Computed values

| compound | symmetry | case | method | average DOS within approximately ±0.2 eV of the Fermi level [states/eV per atom] | average vF [10⁵ m/s] |
|---|---|---|---|---|---|
| LaSi | Cmcm, No. 63 | fixed YbSi cell | optB88-vdW | 0.765 | 3.553 |